Calculated properties

MACE-MPA-0 (machine-learned potential) predicts that a neutral Se vacancy (site 3 of 6) in a sheet of Bi3SbSe6 (20-atom cell, from the pure elements) has a ΔE_f of 1.85 eV.
MACE-MPA-0 (machine-learned potential) gives Al_{i}^{0} in InAlN2 (P3m1) (36-atom cell, chemical potentials of the pure elements) a ΔE_f of 2.51 eV.
PBE+D3(BJ) predicts that V_{O}^{0} (site 2 of 4) in CdZn3O4 (P3m1) (32-atom cell, chemical potentials of the pure elements) (remark: doubtful: it includes the strain energy of another functional's geometry) has a ΔE_f of 4.02 eV.
PBEsol gives B_{As}^{0} (site 4 of 5) in Ga3B2As5 (Cm) (30-atom cell, chemical potentials of the pure elements) a ΔE_f of 3.10 eV.